First-principles data

Formula  Method  Remark  Result
SrBi2Ta2O9(100) (Cmc21) covered by CaF2(110) (Fm-3m)  r2SCAN+rVV10  -  work per unit area to separate the interface into two free surfaces 0.61 J/m^2; dipole potential step across the interface 0.43 eV
Pm-3n Nb3Au(100) on I41md NbAs(001)  r2SCAN+rVV10  the work of separation and contact potential missed their lab checks  work per unit area to separate the interface into two free surfaces 2.56 J/m^2; contact potential V_c 0.09 eV
Pb2ZrTiO6(100) (I4mm) [perovskite (110)] covered by LaLuO3(100) (Pnma)  r2SCAN+rVV10  -  work per unit area to separate the interface into two free surfaces 2.55 J/m^2; dipole potential step across the interface 0.43 eV
Pnma Ba3GeO(010) on P-43m Cu3NbS4(100)  r2SCAN+rVV10  -  work per unit area to separate the interface into two free surfaces 0.94 J/m^2
Ba2SnO4(001) (I4/mmm) covered by SiC2N4(100) (Pn-3m)  r2SCAN+rVV10  -  work per unit area to separate the interface into two free surfaces 0.36 J/m^2
P3121 AlPO4(10-10) on P2/c YTaO4(001)  r2SCAN+rVV10  -  work per unit area to separate the interface into two free surfaces 0.97 J/m^2; dipole potential step across the interface -0.29 eV
Cmcm CaPtO3(110) on P2/c InTaO4(110)  r2SCAN+rVV10  -  work per unit area to separate the interface into two free surfaces 2.67 J/m^2; dipole potential step across the interface -0.50 eV
interface between Be(0001) and TiO2(110) (rutile type)  r2SCAN+rVV10  this method failed its lab check  reversible work per unit area to separate the interface into two free surfaces 1.20 J/m^2; work of adhesion (capped at twice the metal surface energy) 1.20 J/m^2; wetting angle θ 114 °
interface between Au(111) and rhenium trioxide-structured ReO3(110)  r2SCAN+rVV10  -  reversible work per unit area to separate the interface into two free surfaces 0.34 J/m^2; work of adhesion (capped at twice the metal surface energy) 0.34 J/m^2; wetting angle θ 136 °; interface distance d_int 2.63 Å
P-43m Cu3TaTe4(110) on Fm-3m HfO2(110)  r2SCAN+rVV10  -  work per unit area to separate the interface into two free surfaces 0.48 J/m^2
Fm-3m MgSe(100) on P43212 SiO2(101)  r2SCAN+rVV10  -  work per unit area to separate the interface into two free surfaces 1.18 J/m^2; dipole potential step across the interface -1.09 eV
P41212 SiO2(101) on C2/c Nb2O5(100)  r2SCAN+rVV10  -  work per unit area to separate the interface into two free surfaces 2.06 J/m^2; dipole potential step across the interface -0.49 eV
Zr9S2(001) (I41/amd) covered by NbP(001) (I41md)  r2SCAN+rVV10  the work of separation and contact potential missed their lab checks  work per unit area to separate the interface into two free surfaces 3.61 J/m^2; contact potential V_c 0.93 eV
interface between Ta(110) and lithium niobate-structured LiTaO3(11−20)  r2SCAN+rVV10  this method failed a lab check: a work of adhesion's change between two substrates  reversible work per unit area to separate the interface into two free surfaces 2.27 J/m^2; work of adhesion (capped at twice the metal surface energy) 2.27 J/m^2; wetting angle θ 102 °
interface between Ag(001) and TiO2(100) (rutile type)  r2SCAN+rVV10  this method failed a lab check: a work of adhesion's change between two substrates  reversible work per unit area to separate the interface into two free surfaces 0.69 J/m^2; work of adhesion (capped at twice the metal surface energy) 0.69 J/m^2; wetting angle θ 118 °
Cu3NbS4(100) (P-43m) covered by NbP(001) (I41md)  r2SCAN+rVV10  this method failed a lab check: work of separation  work per unit area to separate the interface into two free surfaces 0.66 J/m^2